[GGA-PBE] (010) monoclinic ordered Ga₀.₇₅Al₀.₂₅As surface [Cm], d_slab = 4.0 Å: IP = 5.48 eV
[GGA-PBE] monoclinic ordered Ag₅PS₄I₁.₅Cl₀.₅ [Cm]: volume = 24.2 Å³/atom
[LDA] monoclinic indium gallium aluminum nitride In₂GaAl₃N₆ [Cm], Zr_In (site 1 of 2), substitution level 1/6 (remark: doubtful: it includes the strain energy of another functional's geometry): substitution energy E_sub = -1.92 eV
[GGA-PBE] HfSSe, V_Hf× in a sheet, periodic cell with 36 atoms: electron affinity (EA) = 6.17 eV
[PET-MAD-S 1.6 (machine-learned potential)] (100) rutile magnesium difluoride surface, d_slab = 6.9 Å: surface formation energy = 0.87 J m⁻²
[PBE+D3(BJ)] (101̄0) wurtzite carborundum surface, 5.4 Å layer with hydrogen surface passivation: electron affinity (EA) = 1.62 eV
[GGA-PBEsol] tetragonal ZrPbGeSiO₈ [I4̄]: enthalpy of formation = -2.25 eV atom⁻¹
[r²SCAN] triclinic YScGeSiO₇ [P1]: theoretical band gap = 5.09 eV
[GGA-PBE] (112̄0) rhombohedral gold indium selenide AuInSe₂ surface [R3m], d_slab = 8.6 Å (remark: doubtful: it includes the strain energy of another functional's geometry): surface formation energy = 0.06 J m⁻²
[LDA] trigonal ordered Al₀.₅Ga₁.₅NP [P3m1], at a (0001) biaxial strain of +2.4%: density of states N(E) averaged over approximately EF ± 0.4 eV = 0.072 states/eV per atom
[HSE] tetragonal B₂Te₅ [I4/m]: theoretical minimum vertical band gap = 1.607 eV
[GGA-PBE] scheelite-type PbWO4 [I41/a], (001) surface, 14.9 Å film: electron affinity (EA) = 3.93 eV
[HSE] (112̄0) rhombohedral ordered Hg₀.₅Cd₀.₅Se₀.₅Te₀.₅ surface [R3m], d_slab = 6.8 Å: theoretical minimum vertical band gap = 1.771 eV
[r²SCAN] CoWMo2Si8 [Immm]: volume = 13.0 Å³/atom
[HSE06@PBE] cubic diamond (carbon): theoretical minimum vertical band gap = 6.951 eV; vs observed: smallest direct gap = 7.3 eV (diamond, 298 K)
[PET-OMAD-S+D3(BJ) (machine-learned potential)] trigonal ordered CuIn₀.₅Ga₀.₅O₂ [P3̄m1], Hg_Ga, substitution level 1/4: substitution energy E_sub = 4.26 eV
[GGA-PBE] MgHgS2 [R3m], As substituting for S (next to 1 Hg and 3 Mg), 1 in 14: substitution energy E_sub = 2.73 eV
[MACE-MPA-0 (machine-learned potential)] rhombohedral Ta₂WCo₉ intermetallic [R3̄m], (0001) facet, d_slab = 6.1 Å: surface formation energy = 2.59 J m⁻²
[GGA-PBEsol] (010) MnP-type nickel monogermanide surface, d_slab = 6.9 Å: density of states N(E) averaged over approximately EF ± 0.2 eV = 0.471 states/eV per atom
[GGA-PBEsol] orthorhombic barium titanium oxide [Pmm2], N_O (site 2 of 3), +0.8% biaxial strain in the (100) plane, 1/24 doping: substitution energy E_sub = 5.16 eV
[r²SCAN] monoclinic gallia, Sn_Ga (4-fold site), dopant: Sn, 12.5% (remark: doubtful): net spin magnetisation per cell = 0.375 μ_B, maximum atom-resolved spin moment = 0.101 μ_B
[HSE] (110) gallium(III) antimonide surface, d_slab = 8.6 Å: electron affinity (EA) = 3.71 eV; vs observed: electron affinity = 4.06 eV (single crystal, (110) face, photoelectric threshold minus gap)
[GGA-PBEsol] cubic indium tungsten oxide InWO₃ [Pm3̄m]: enthalpy of formation = -1.62 eV atom⁻¹
[GGA-PBE] Mn3Ir [P63/mmc], (10-10) surface, 8.8 Å film (remark: doubtful): density of states N(E) averaged over approximately EF ± 0.2 eV = 0.994 states/eV per atom
[LDA] rhombohedral cadmium dichloride [R3̄m]: CBM effective mass = 0.34 m₀
[GGA-PBE] (100) tetragonal strontium nickel germanide SrNi₂Ge₂ surface [I4/mmm], d_slab = 8.3 Å (remark: doubtful: it includes the strain energy of another functional's geometry): surface formation energy = 0.96 J m⁻²
[GGA-PBE] rhombohedral ordered Sc₀.₅In₀.₅N [R3̄m]: cell parameter a = 3.283 Å, lattice parameter c = 15.75 Å, density = 6.364 g cm⁻³, average nearest-neighbor distance ⟨dNN⟩ = 2.285 Å, minimum nearest-neighbour distance = 2.264 Å
[PBE+D3(BJ)] orthorhombic niobium tungsten selenide NbW₃Se₈ [Pmm2]: cell parameter a = 3.315 Å, b-axis lattice constant = 12.63 Å, lattice parameter c = 5.742 Å
[GGA-PBE] (110) orthorhombic ordered TiGa₀.₅Al₀.₅ surface [Pmmm], d_slab = 4.6 Å: electron work function = 4.31 eV
[r²SCAN] tetragonal sodium octafluoroprotactinate [I4/mmm], V_F×, periodic cell with 24 atoms: net spin magnetisation per cell = 1 μ_B, maximum atom-resolved spin moment = 0.542 μ_B
[GGA-PBEsol] cubic rubidium potassium titanium chloride RbKTiCl₆ [F4̄3m], Rbᵢ×, vs. pure elements, 36 atoms/cell: ΔEf = -1.02 eV
[PBE+rVV10L] monoclinic ordered HfS₀.₅SeTe₀.₅ [Pm], freestanding sheet, 1-layer slab (remark: doubtful): density of states N(E) averaged over approximately EF ± 0.2 eV = 0.102 states/eV per atom